- ZnAuRhTi (P4mm): DFT (r2SCAN) avg. Bader charge (Ti) 1.47 e, avg. Bader charge (Rh) -1.04 e, avg. Bader charge (Au) -0.88 e, avg. Bader charge (Zn) 0.44 e
- Hf₇As₂P₂ (Imm2): DFT (r2SCAN) avg. Bader charge (Hf) 1.09 e, avg. Bader charge (As) -1.77 e, avg. Bader charge (P) -2.03 e
- Ga₄AgRh₅ (P4/mmm): DFT (r2SCAN) avg. Bader charge (Rh) -0.56 e, avg. Bader charge (Ag) 0.04 e, avg. Bader charge (Ga) 0.69 e
- BaPdIn3 (I4mm): DFT (r2SCAN) avg. Bader charge (Ba) 1.26 e, avg. Bader charge (Pd) -0.95 e, avg. Bader charge (In) -0.10 e
- TiLaLiO₄ (P4/nmm): DFT (r2SCAN) avg. Bader charge (Li) 0.90 e, avg. Bader charge (La) 2.12 e, avg. Bader charge (Ti) 2.30 e, avg. Bader charge (O) -1.33 e
- CuPt₂Ni₇ (P-1): DFT (r2SCAN) avg. Bader charge (Ni) 0.15 e, avg. Bader charge (Pt) -0.64 e, avg. Bader charge (Cu) 0.20 e
- SrHClF₂ (P2₁/m): DFT (r2SCAN) avg. Bader charge (Sr) 1.70 e, avg. Bader charge (H) 0.75 e, avg. Bader charge (Cl) -0.80 e, avg. Bader charge (F) -0.82 e
- WRu3 (I4/mmm): DFT (r2SCAN) avg. Bader charge (W) 0.90 e, avg. Bader charge (Ru) -0.30 e